Computed values

amorphous InGaZnO4 (cooled at 270 K/ps), O atom (bonded to 1 In and 3 Zn; 3.00 Å from the defect) at interstitial H (charge -1; as H on metal; nearest metals Ga at 1.6 Å, Zn at 2.3 Å, Zn at 2.5 Å, In at 3.1 Å and Ga at 3.1 Å) by LAK on r²SCAN geometries (remark: such values missed their lab check; a learned potential made the glass; usually not the lowest form at this charge) => quadrupole coupling C_Q of ¹⁷O 2.22 MHz